{"formula": "gaseous YEt2(NH2)", "case": "name: amidodiethylyttrium", "xc": "ωB97M-V//ωB97X-D3(BJ)", "remark": "not checked against measurements", "vertical ionization potential [eV]": 7.85, "IP_ad (cation rearranges during geometry optimization) [eV]": 7.03, "adiabatic electron affinity (anion optimises to a rearranged structure) [eV]": 0.28, "VDE of the anion after isomerisation [eV]": 0.65}
{"formula": "oxygen out-diffusion at the Si-terminated MnP-type RhSi(011) surface", "case": "axes b < a < c, O adlayer of 5.1 atoms/nm² (4 per cell), minimum-energy site ≤ 2.15 Å deep → minimum-energy surface site, for the most weakly bound atom with the rest left on the surface", "xc": "RPBE + harmonic transition-state theory on rescaled rev-vdW-DF2 geometries and vibrations", "remark": "not checked against measurements; the saddle leads to a state with a displaced host atom", "log10 k (k in s⁻¹) at 200 °C": 8.0, "log10 k (k in s⁻¹) at 300 °C": 8.8, "log10 k (k in s⁻¹) at 400 °C": 9.4}
{"formula": "α-Al2O3", "sg": "R-3c", "case": "interstitial Ta", "xc": "DD-RSH-CAM", "remark": "a lower state may be missing; the guest may have taken a host atom's site; spin-orbit coupling matters here, and is left out; less sure for a partly filled d or f shell; an unsure finite-size correction; the host's gap may be too wide; this method missed its lab check", "trap level Et − Ev (+5/+4) [eV]": 4.25}
{"formula": "non-crystalline In-Ga oxide of metal composition In:Ga = 1:2", "case": "Ga atom (bonded to 4 O; 2.69 Å from the defect) at interstitial H (charge -1; as H on metal; nearest metals Ga at 1.6 Å, In at 2.5 Å, Ga at 2.7 Å, Ga at 2.8 Å and In at 3.5 Å)", "xc": "HSE06 on r2SCAN geometries", "remark": "such values missed their lab check; a learned potential made the glass; usually not the lowest form at this charge; includes a lasting rearrangement of the glass", "⁷¹Ga quadrupolar coupling constant C_Q [MHz]": 28.5}
{"formula": "zincblende AlAs", "sg": "F-43m", "case": "C substituting for As paired with a vacant As site, charge +2, Cs symmetry, local vibrational mode: the highest of 8, mainly a stretch of Al-C", "xc": "r²SCAN", "remark": "the structure may be metastable in r2SCAN", "proportion of the vibrational mode's kinetic energy localised on the carbon of the defect": 0.80, "fractional contribution to the kinetic energy of the mode from one aluminum atom located 1.95 Å from the defect carbon": 0.16, "tilt of the defect C atom's oscillation direction away from ⟨111⟩ [°]": 27}
{"formula": "the reaction Ru(cyclo[CCHCHCHCH])(Cp)* → Ru(Cp)* + cyclo[CCHCHCHCH]* on Ru(0001)", "xc": "harmonic transition-state theory on RPBE//rev-vdW-DF2", "remark": "an adsorbate's ring lies on the surface, and has nearly left its metal", "lg(k_fwd/s⁻¹) at 200 °C": 5.4, "lg(k_fwd/s⁻¹) at 300 °C": 6.7, "lg(k_fwd/s⁻¹) at 400 °C": 7.7}
{"formula": "gallium vacancy in the vicinity of the interface between a pseudomorphic In0.5Ga0.5As layer and InP(001)", "case": "2.3 Å into the In0.5Ga0.5As from interface 1, at a site bonded to 4 As, Fermi level at the VBM of In0.5Ga0.5As, against α-Ga", "xc": "r²SCAN", "remark": "one site in one model; not checked against measurements", "defect formation energy in charge state -2 [eV]": 3.61, "defect formation energy in charge state -3 [eV]": 4.03}
{"formula": "the aqueous equilibrium [Hg(C2H8N2)(H2O)3]²⁺ + C2H8N2 ⇌ [Hg(C2H8N2)2]²⁺ + 3 H2O", "case": "ligand, in any protonation state: ethylenediamine", "xc": "r2SCAN-D4/SMD//B3LYP-D4 with no outer waters", "remark": "the same calculation in ωB97M-V/SMD missed its lab check; the method's mean absolute error on like measurements is 10.1 log units", "log10 of the complex formation constant at 25 °C": 17.1}
{"formula": "zinc-blende CdTe", "sg": "F-43m", "case": "Os on Cd's site, net spin 0 μB at charge +2 and 1 μB at charge +1", "xc": "r²SCAN", "remark": "from an extrapolated curve; such barriers missed their lab check, and real ones can be far lower", "ΔEb for electron capture, q = +2 (classical, from potential energy curves along the configuration coordinate) [eV]": 0.48}
{"formula": "bare a-InGaZnO4", "case": "C atom (bonded to 3 H and N; one of 8 alike) of intact adsorbed Ti(NMe2)4, adsorbate coverage of 0.86 per nm²", "xc": "PBEsol ΔSCF on r2SCAN+rVV10 geometries", "remark": "not checked against measurements; one small patch, and a learned potential made the glass; at best metastable, as a reacted form is lower", "C 1s binding energy shift with respect to C bonded to 3 H and N in gaseous tetrakis(dimethylamido)titanium, average of 8 such atoms [eV]": 0.25}
{"formula": "surface reaction IrF6_ads → IrF5_ads + F_ads on Ir(211) with 3.7 × 10¹⁴ cm⁻² of preadsorbed Al", "case": "1.09 nm² of surface per periodic cell", "xc": "optB88-vdW//rev-vdW-DF2", "remark": "the same calculation in rev-vdW-DF2 missed its lab check on clean surfaces' barriers; the surface itself rearranges; the clean surface was searched harder than the layer; the clean surface's value is doubtful; it binds differently on the clean surface", "ΔΔE_TS (covered − clean, each vs. gas phase) [eV]": -2.81}
{"formula": "anatase TiO2", "case": "N substituting for O paired with N substituting for O, charge +1, spin 1/2, about Cs symmetry, nucleus: N with 1 N at 1.31 Å and 3 Ti at 2.05 to 2.23 Å, part of the defect and with the most spin", "xc": "r2SCAN on HSE06 geometries", "remark": "this charge is never the stable one", "¹⁴N NQCC [MHz]": -2.29, "net spin within the atom's Voronoi cell [electrons]": 0.362}
{"formula": "amorphous mixed oxide of indium, gallium and zinc in the atomic proportions 1:2:1", "case": "O atom (bonded to 3 Ga; 3.68 Å from the defect) at interstitial H (charge +1; as a hydroxyl; nearest metals Ga at 2.3 Å, In at 2.6 Å, Ga at 2.8 Å, Ga at 2.8 Å and Ga at 2.9 Å)", "xc": "LAK on r2SCAN geometries", "remark": "such values missed their lab check; a learned potential made the glass", "NQCC C_Q for ¹⁷O [MHz]": 6.01}
{"formula": "non-crystalline In-Zn oxide of metal composition In:Zn = 1:5", "case": "Zn atom (neighbours O at 1.92, 2.01 and 2.03 Å; H at 1.66 Å; nearest metal Zn at 2.94 Å; 1.66 Å from the defect) at interstitial H (charge -1; as H on metal; nearest metals Zn at 1.7 Å, Zn at 1.8 Å, Zn at 2.2 Å, Zn at 2.7 Å and Zn at 2.7 Å)", "xc": "HSE06 on r2SCAN geometries", "remark": "such values missed their lab check; a learned potential made the glass; usually not the lowest form at this charge", "⁶⁷Zn NQCC (C_Q) [MHz]": 31.0, "asymmetry parameter η of the electric field gradient tensor": 0.34}
{"formula": "baddeleyite (ZrO2)", "case": "Ta substituting for Zr paired with a vacant O site, charge -1, on the O site with 4 Zr at 2.15 to 2.27 Å, atom: Zr with 6 O at 2.11 to 2.23 Å, 2.1 Å from the defect", "xc": "r²SCAN", "remark": "the vacancy's electrons may be shared out unevenly", "QTAIM atomic charge of Zr in the ground state [e]": 2.33, "Bader charge difference Δq of Zr (defective minus pristine crystal) [e]": -0.33}
{"formula": "GaAlAs2 (P-4m2) doped with silicon to 6.8×10²⁰ cm⁻³ (6.25% of the aluminum sites)", "case": "ordered alloy supercell, periodic charge-neutral doping, pristine r2SCAN lattice constants, SOC not included", "xc": "HSE06 on r2SCAN geometries", "remark": "not checked against measurements", "ΔE_VBM (doped minus undoped, host cores aligned) [eV]": -0.039, "VBM spectral weight [%]": 99, "Si character of the VBM [%]": 0.4, "ΔE_CBM (doped minus undoped, host cores aligned) [eV]": -0.070, "unfolded weight at the conduction band edge Ec [%]": 94, "projection of the CBM state onto Si [%]": 1.4}